According to r2SCAN, the (310) surface of Sr3Ta4O12 [Im-3] (ending in half a plane of O over 2 O and Sr2Ta2O2) has a work function Φ of 3.04 eV.